DFT results

Task: estimate the r2SCAN+U result for Cr1 O4 Sr2 [P2_1/c].
Answer: electrons per atom (filled shells, Cr 3d) 4.0, band centre from the valence band top (filled shells, Cr 3d) -3.71 eV, electrons per atom (filled shells, O 2p) 5.1 and band centre from the valence band top (filled shells, O 2p) -3.58 eV

Q: What does r²SCAN give for Rh1 Zn1 [C2/m]?
A: The width of hyperbolic range is 0.00 eV and the mean interband ε2 from 800 to 2500 nm is 39.

Task: estimate the r2SCAN+U+rVV10 result for Cl3 Cu1 F1 Rb2 [Amm2].
Answer: electrons per atom (filled shells, Rb 4p) 6.0, band centre from the valence band top (filled shells, Rb 4p) -8.83 eV, electrons per atom (filled shells, Cu 3d) 9.3, band centre from the valence band top (filled shells, Cu 3d) -3.46 eV, electrons per atom (filled shells, Cl 3p) 5.6 and band centre from the valence band top (filled shells, Cl 3p) -1.54 eV

When CaMgSiO4 (Pnma) is measured, the longitudinal speed of sound is 7.26 km/s (monticellite), the transverse speed of sound is 3.96 km/s (monticellite) and the Debye temperature is 570 K (298 K, from elastic constants).
Q: What does r²SCAN give for monticellite (calcium magnesium orthosilicate)?
A: The bulk over shear modulus is 1.88, the longitudinal sound speed is 7.87 km/s, the transverse sound speed is 4.39 km/s, the mean sound speed is 4.89 km/s, the Debye temperature is 634 K and the minimum lattice thermal conductivity is 1.8 W/(m K).

Task: estimate the r²SCAN result for Al5 Ca1 Pt1 Rh1 [Imm2].
Answer: field gradient Vzz (Ca) 3.61 ×10²¹ V/m², field gradient's asymmetry (Ca) 0.30, quadrupole coupling size (Ca) 3.57 MHz, highest NQR line (Ca) 0.757 MHz, field gradient Vzz (Rh) 4.30 ×10²¹ V/m² and field gradient's asymmetry (Rh) 0.26

Q: What does r²SCAN give for Mn1 P1 Ru1 [P-62m]?
A: The permittivity at 633 nm (ε1) is 13 and the permittivity at 633 nm (ε2) is 21.

Task: estimate the r2SCAN+rVV10 result for Br4 Gd4 Os1 [C2/c].
Answer: energy above hull 0.0 meV/atom, cohesive energy 4.94 eV/atom, density 7.24 g/cm³ and formation energy with spin-orbit coupling -1.419 eV/atom

Q: What does r2SCAN+U+rVV10 shifted to the HSE06 gap give for Br6 Ni1 Rb1 Rh1 [P312]?
A: The refractive index at 589 nm (across c) is 2.17 and the refractive index at 589 nm (along c) is 2.03.

Task: estimate the r²SCAN result for Fe1 In1 S3 Zr1 [Cmcm].
Answer: site moments (Fe) 2.89 μB

Task: estimate the r²SCAN result for Nb2 Ta2 Tc1 [I4/mmm].
Answer: nearest neighbours (Ta–Tc) 2.76 Å and nearest neighbours (Nb–Nb) 2.80 Å

Task: estimate the r2SCAN+SOC result for C12H8FeN2 [P2_1/m].
Answer: valence spin splitting 0.00 meV, valence spin splitting coefficient α 0.00 eV Å, conduction spin splitting 0.00 meV and conduction spin splitting coefficient α 0.00 eV Å

Q: What does r²SCAN give for Fe3 Ir4 Ni1 [I4/mmm]?
A: The net moment is 0.00 μB/atom.

Task: estimate the r2SCAN+rVV10 result for Cs1 O11 U1 V3 [P2_1/c].
Answer: electrons per atom (filled shells, Cs 5p) 5.9, band centre from the valence band top (filled shells, Cs 5p) -5.96 eV, electrons per atom (filled shells, U 6d) 1.6, band centre from the valence band top (filled shells, U 6d) -3.12 eV, electrons per atom (filled shells, U 5f) 2.6 and band centre from the valence band top (filled shells, U 5f) -1.54 eV

Task: estimate the r2SCAN+SOC result for C2 Ca1 Cr1 Mn1 [I-4m2].
Answer: magnetic anisotropy constant 1.11 MJ/m³ and magnetic anisotropy energy 0.23 meV per magnetic atom

Task: estimate the r2SCAN+rVV10 result for C6H11AlCl2O [P-1].
Answer: electrons per atom (filled shells, O 2p) 4.8, band centre from the valence band top (filled shells, O 2p) -3.91 eV, electrons per atom (filled shells, Cl 3p) 5.5 and band centre from the valence band top (filled shells, Cl 3p) -1.44 eV

Q: What does r²SCAN give for Au2 Fe1 [I4/mmm]?
A: The electrons per atom (filled shells, Fe 3d) is 6.6, the band centre from the Fermi level (filled shells, Fe 3d) is -3.30 eV, the electrons per atom (filled shells, Au 5d) is 9.7 and the band centre from the Fermi level (filled shells, Au 5d) is -4.77 eV.

Q: What does r²SCAN give for Ge1 Rh2 Y2 [C2/c]?
A: The quadrupole coupling size (Ge) is 25.2 MHz and the highest NQR line (Ge) is 4.14 MHz.

Q: What does r²SCAN give for Fr3 Li1 Pb4 [Cmcm]?
A: The nearest neighbours (Li–Pb) is 3.01 Å, the nearest neighbours (Pb–Pb) is 3.05 Å and the nearest neighbours (Fr–Pb) is 3.93 Å.

Task: estimate the r2SCAN+rVV10 result for Ca2 Se3 Sr1 [Immm].
Answer: electron mass (along a) 0.39 m_e, electron mass (along b) 0.40 m_e and electron mass (along c) 0.40 m_e

Task: estimate the r²SCAN result for Ba1 Mg2 Zn2 [C2/m].
Answer: energy of formation -0.14 eV/atom

Q: What does r2SCAN+rVV10 give for C14H38N4NiO10 [P-1]?
A: The magnetisation is 0.045 T.

Q: What does HSE06 give for Cr1 Cu3 Se4 [P-43m]?
A: The calculated band gap is 0.00 eV.

Q: What does r²SCAN give for B2 Eu1 Ir2 [Fddd]?
A: The mean Bader charge (Eu) is 1.46 e, the mean Bader charge (Ir) is -0.82 e and the mean Bader charge (B) is 0.08 e.

Q: What does r²SCAN give for potassium aluminum hydroxycarbonate [Cmcm]?
A: The gap slope with pressure is 167 meV/GPa, the calculated gap slope with log volume is -6.91 eV, the calculated least direct gap slope with log volume is -6.91 eV and the hydrostatic bulk modulus is 41.3 GPa.